compound & symmetry & system & functional & remark & result \\
\hline
monoclinic AlGaIn4Sb6 & C2, monoclinic & substitutional Tl impurity at the In site (site 1 of 4), 1-in-12 replacement & DFT (r2SCAN) & doubtful: the cells may differ in a second way, such as a distortion that only some of them made, so their differences needn't come from the stated change & density of states within about 0.4 eV of the Fermi level 0.379 states/eV per atom \\
AlB2-type hafnium diboride & P6/mmm, hexagonal & substitutional Fe impurity at the Hf site, 1-in-8 replacement & SCAN & doubtful: the run may have ended in a false, metastable or unconverged electronic or spin state & density of states within about 0.4 eV of the Fermi level 0.269 states/eV per atom; net spin moment of the cell 0.000 μB; largest spin moment on one atom 0.000 μB \\